Calculations on a surface Al atom (bonded to 3 O, and to C of the adsorbate; 0.2 Å above the adsorbate-free surface's top heavy atom) beside intact adsorbed GaEt3 on clean α-Al$_{2}$O$_{3}$(0001) surface (adsorbed at a surface density of 0.73 × 10¹⁴ per cm²) with r2SCAN ΔSCF on r2SCAN+rVV10 geometries (remark: its lab check passed, but had no case like this; its calibration, in a metal, may not carry over; at best metastable, as a reacted form is lower) yield a core-level Al 2p3/2 binding energy (from the vacuum level of the adsorbate-free surface, calibrated to one measured line) of 79.02 eV.
Calculations on the reaction RuO(Cp)* → RuO* + (Cp)* on Ru(10-11) with harmonic transition-state theory on r2SCAN+rVV10//rev-vdW-DF2 (remark: the same calculation in rev-vdW-DF2 missed its lab check on barriers; DFT didn't follow the whole path) yield a log10 of the forward rate constant in s⁻¹ (200 °C) of 5.0, a log10 of the forward rate constant in s⁻¹ (300 °C) of 6.4, a log10 of the forward rate constant in s⁻¹ (400 °C) of 7.3 and a log10 of the backward rate constant in s⁻¹ (300 °C, per site at unit coverages) of 1.9.
With DFT-r2SCAN, we obtain for a Hf–H defect pair (Hf$_{Si}$–H$_{i}$) in alpha-quartz silica in #154 (charge -1, C1 symmetry, local vibrational mode: the 3rd highest of 4, in a phonon gap) a share of the mode's kinetic energy (on the defect's H) of 0.70, a share of the mode's kinetic energy (on an O 2.16 Å from the defect's H) of 0.06, a share of the mode's kinetic energy (on a Si 1.77 Å from the defect's H) of 0.04 and an angle of the motion from the c axis (for the defect's H) of 35 degrees.
With LDA on r2SCAN+rVV10 geometries, we obtain for a substrate-free ZrO$_{2}$ film 6 cation layers thick, cut parallel to the (001) plane of the non-polar Pbcn crystal (indexed with a = 5.0 Å, b = 5.6 Å, c = 5.2 Å, coverage of 2 H$_{2}$O per 28 Å² on each surface) (remark: not checked against measurements) an energy of the crystal that it was cut from relative to the bulk monoclinic (P21/c) phase of 198.1 meV per cation.
With LAK ΔSCF on r2SCAN geometries, we obtain for an O atom (of a hydroxyl; neighbours Ga at 1.90 Å (which has 4 O), Ga at 2.06 Å (5 O); H at 1.002 Å; 1.0 Å from the defect) at an O vacancy holding two H (charge +2; as one H on metal and a hydroxyl; the missing O was bonded to 1 Ga and 2 Zn; nearest metals Ga at 2.1 Å, Zn at 2.2 Å, Zn at 2.5 Å, Zn at 3.3 Å and Ga at 3.9 Å) in a-InGaZnO$_{4}$ (low density, 5.53 g/cc) (remark: a learned potential made the glass; without the cell's charged background, about 0.2 eV higher per unit of positive charge) a core-level O 1s binding-energy shift (relative to its element's mean in the defect-free film) of 1.96 eV.
Calculations on HF-induced Si–Si bond scission in the silicon model cluster Si(OH)$_{3}$–SiH$_{3}$ in the aqueous phase (associative pathway, 2 additional explicit waters, etchant concentration 1 mol/L) with ωB97M-V/SMD//B3LYP-D4 (remark: this method missed its lab check; the change with temperature is unreliable) yield a Gibbs energy barrier at 80 °C (largest rise from the reactants or any minimum reached first) of 93.1 kJ/mol and a log10 of the Eyring rate per bond in s⁻¹ (80 °C, 1 mol/L of etchant) of -0.9.
With r2SCAN+rVV10, we obtain for polar orthorhombic ZrO$_{2}$ (space group Pca2_1) with 3.12% of the cations replaced by Ba and 6.25% by Nb (no applied stress, random alloy modelled by one Zr$_{29}$Nb$_{2}$BaO$_{64}$ SQS, single-domain, axis convention: 1 the longest axis, 3 parallel to P on the fluorite-referenced branch) (remark: not checked against measurements) a piezoelectric constant d33 of -3.1 pm/V, a piezoelectric constant d31 of -4.3 pm/V, a piezoelectric constant d32 of -3.1 pm/V, a piezoelectric constant d15 of -2.9 pm/V, a piezoelectric constant d24 of 10.7 pm/V and a piezoelectric constant d33,f of a clamped film (along c) of -5.42 pm/V.
With r2SCAN+rVV10, we obtain for the reaction Hf(NMe2)4 → Hf(NMe2)3* + NMe2* (Hf(NMe2)4 = tetrakis(dimethylamido)hafnium) at a full inhibitor layer of ethanol (bound by EtOH → C2H5O* + ½ H2; 4.7 per nm²), less one molecule per cell, on clean Cu(111) (1.48 nm² surface unit cell) (remark: an unconfirmed saddle; the inhibitors move aside, over an unknown barrier) a Bader charge of the reacting Hf atom at the transition state of 2.45 e and a Bader charge of the reacting N atom at the transition state of -1.13 e.
Calculations on Co in solid solution in cubic tungsten (W) in #223 with DFT-r2SCAN (remark: this method missed its lab check) yield an equilibrium activation energy of diffusion as an interstitial, from its most stable site of 4.83 eV.
Calculations on the reaction [C5H7O2]* + Hf(OtBu)4 → OtBu* + [C5H7O2]Hf(OtBu)3 (Hf(OtBu)4 = tetrakis(tert-butoxo)hafnium) at a full inhibitor layer of acetylacetone (enol) (bound by Hacac + NH2* → C5H7O2* + NH3; 3.4 per nm²), less one molecule per cell, on amorphous Si3N4 with 4.3 NH2 and 4.3 NH per nm² (1.16 nm² cell) with r2SCAN+rVV10 (remark: not checked against measurements; crowded by its periodic images; from a constrained structure, not a true saddle; its edge-sharing tetrahedra may be unusually reactive; one patch of a glass that a learned potential made; the slab has a lower form) yield an activation barrier (from the adsorbed state) of 4.97 eV.
Calculations on Al on Zr's site next to interstitial H in HfZrO4 in Pc (polar orthorhombic phase, Hf and Zr in alternate (001) planes, charge -2, C1 symmetry, local vibrational mode: the 2nd highest of 3) with DFT-r2SCAN yield a harmonic wavenumber of 1163 cm-1, a harmonic wavenumber (96-site cell, one k-point) of 1165 cm-1 and a harmonic wavenumber (D in place of the defect's H) of 862 cm-1.
With DFT-r2SCAN, we obtain for an O atom (bonded to 4 Zn; 3.06 Å from the defect) at interstitial H (charge +1; as a hydroxyl; nearest metals Zn at 2.4 Å, Zn at 2.6 Å, Zn at 2.6 Å, Zn at 2.6 Å and Zn at 2.7 Å) in amorphous gallium-zinc oxide (1:5 Ga:Zn) (remark: not checked against measurements; a learned potential made the glass; without the cell's charged background, about 0.2 eV higher per unit of positive charge; with the core hole its sign may differ) an initial-state O 1s binding-energy shift (relative to its element's mean in the defect-free film) of 0.69 eV and an initial-state O 1s binding-energy shift (relative to the same atom without the defect) of 0.13 eV.
With r2SCAN+rVV10, we obtain for rock salt GaN with Ge on 18.8% of the cation sites and compensating vacancies on 6.25% of the cation sites (stress-free, one quasi-random Ga36Ge9N48 cell) an effective coordination number of Ga of 5.8, a mean bond length of Ga of 2.093 Å, an effective coordination number of Ge of 5.5, a mean bond length of Ge of 1.995 Å, an effective coordination number of N of 5.4 and a mean bond length of N of 2.071 Å.
With PBE0-D3(BJ), we obtain for gaseous TaI5 a shortest Ta-I distance (centre to ligand) of 2.639 Å, a longest Ta-I distance (centre to ligand) of 2.693 Å, an intrinsic atomic orbital charge on the central Ta of 0.79 e and a Bader charge on the central Ta of 1.96 e.
Calculations on a S atom occupying an O lattice site (S$_{O}$) in monoclinic hafnia in #14 (energetically preferred configuration in each charge state) with DFT-HSE06 (remark: not checked against measurements) yield a change in formation energy at a hydrostatic volume change of -1.5% (charge 0) of 70 meV, a change in formation energy at a hydrostatic volume change of +1.5% (charge 0) of -98 meV, a change in formation energy at -2% biaxial strain in the (001) plane (charge 0) of 602 meV, a change in formation energy at +2% biaxial strain in the (001) plane (charge 0) of -542 meV, a change in formation energy at -1% strain under uniaxial stress along [100] (charge 0) of 8 meV and a change in formation energy at +1% strain under uniaxial stress along [100] (charge 0) of -17 meV.
Calculations on a vacancy–H defect pair (V$_{C}$–H$_{i}$) in 4H-silicon carbide (4H polytype, charge 0, spin 1/2, on the quasi-cubic site of C, about Cs symmetry, nucleus: Si with 1 H at 1.75 Å and 3 C at 1.87 to 1.90 Å, with the most spin) with DFT-HSE06 (remark: the isotropic part lacks core polarization) yield an isotropic ²⁹Si hyperfine coupling a of -368 MHz and an axial ²⁹Si hyperfine coupling b (A∥ = a + 2b) of -45.1 MHz.